formula, case, functional, remark, result
Si-N bond breaking by H2F3⁻(aq) in SiCN modeled as a Si(CH2SiH3)(OH)2-NHSiH3 cluster, "3 extra explicit H2O, [etchant] = 1 M, associative pathway", LC-ωPBE-D3(BJ)/SMD//B3LYP-D4, this method missed its lab check; ωB97M-V's Si-N barriers are far below those from measured etch rates, "effective activation Gibbs energy at 25 °C (maximum rise above the lowest preceding minimum, reactants included) 61.2 kJ/mol; common logarithm of the transition-state theory (TST) rate per bond per second in 1 molar etchant at 25 °C 2.1"
"reaction in which the OH⁻ anion, accompanied by the N(CH3)4⁺ cation, splits the Si–C bond of Si(OH)F2–CH3 (a cluster model of a low-permittivity organosilicate) in water", "1 M pre-complexed etchant, +3 explicit H2O, associative route", LC-ωPBE-D3(BJ)/SMD//B3LYP-D4, this method missed its lab check, "effective activation Gibbs energy at 25 °C (maximum rise above the lowest preceding minimum, reactants included) 144.9 kJ/mol; log10 k (Eyring, per bond, k in s⁻¹, 25 °C, 1 M preassociated etchant) -12.6"
F⁻-mediated splitting of Sn(OH)3-OSn(OH)3 (SnO2 model cluster) at its Sn–O bond under aqueous conditions, "6 addl. explicit H2O, 1 M etchant, alt. path (not lowest found), ligand association at the metal first", r²SCAN-D4/SMD//B3LYP-D4, "this method missed its lab check; rough, as a constrained structure stands in for a saddle; the metal has fewer neighbors than in many solids, so may react far more easily than its film; the metal may hold too few waters; ωB97M-V's barriers on metals are below measured ones; forms with a further bridge, which can be much lower, were left out", "effective activation Gibbs energy at 25 °C (maximum rise above the lowest preceding minimum, reactants included) 56.7 kJ/mol"
reaction in which H2SO5 in water oxidizes the germanium–silicon bond of the SiGe model cluster Ge(SiH3)2(OH)-SiH3, "one-step oxidation mechanism, with 3 additional explicit waters, etchant as a preformed complex at 1 M", r²SCAN-D4/SMD//B3LYP-D4, this method missed its lab check; ωB97M-V's barriers for Ge and SiGe are far above those from measured etch rates, "effective activation Gibbs energy at 25 °C (maximum rise above the lowest preceding minimum, reactants included) 48.3 kJ/mol; log10 k (Eyring, per bond, k in s⁻¹, 25 °C, 1 M preassociated etchant) 4.3"
aqueous cleavage of the Hf-O bond of Hf(OSiH3)2(OH)-OSiH3 (a cluster model of a silicate of Hf) by water, "model with 3 extra explicit waters, bond hydrolysis in pure water", PBE0-D3(BJ)/SMD//B3LYP-D4, "this method missed its lab check; the metal has fewer neighbors than in many solids, so may react far more easily than its film; the metal may hold too few waters; ωB97M-V's barriers on metals are below measured ones; forms with a further bridge, which can be much lower, were left out", "effective activation Gibbs energy at 25 °C (maximum rise above the lowest preceding minimum, reactants included) 50.1 kJ/mol; log10 of the per-bond transition state theory rate in s⁻¹ at 25 °C in pure H2O 4.0"
the aqueous oxidation of the Si-Si bond of Si(SiH3)(OH)2-SiH3 (a cluster model of silicon) by H2O2, "1 further explicit water, etchant at 1 mol/L, an alternative to the lowest path found, one-step oxidation", r²SCAN-D4/SMD//B3LYP-D4, this method missed its lab check, "effective activation Gibbs energy at 25 °C (maximum rise above the lowest preceding minimum, reactants included) 57.9 kJ/mol"
"the aqueous cleavage of the Ge-Ge bond of Ge(OH)2-Ge on an edge of a ten-atom cage cut from germanium and capped with H, as on a (100) face (a cluster model of germanium) by F⁻", "3 further explicit waters, etchant at 1 mol/L, associative path", ωB97M-V/SMD//B3LYP-D4, this method missed its lab check; ωB97M-V's barriers for Ge and SiGe are far above those from measured etch rates, "effective activation Gibbs energy at 25 °C (maximum rise above the lowest preceding minimum, reactants included) 122.5 kJ/mol; common logarithm of the transition-state theory (TST) rate per bond per second in 1 molar etchant at 25 °C -8.7; log10 of the bimolecular Eyring rate constant per bond (L mol⁻¹ s⁻¹, 25 °C, dilute limit) -8.7"
water-induced Si–N bond scission in aqueous Si(NH2)3-N(CH3)SiH3 (a molecular model of SiCN), "model with 3 extra explicit waters, reacting associatively in pure water", r²SCAN-D4/SMD//B3LYP-D4, this method missed its lab check; ωB97M-V's Si-N barriers are far below those from measured etch rates, "effective activation Gibbs energy at 25 °C (maximum rise above the lowest preceding minimum, reactants included) 78.6 kJ/mol; log10 of the per-bond transition state theory rate in s⁻¹ at 25 °C in pure H2O -1.0"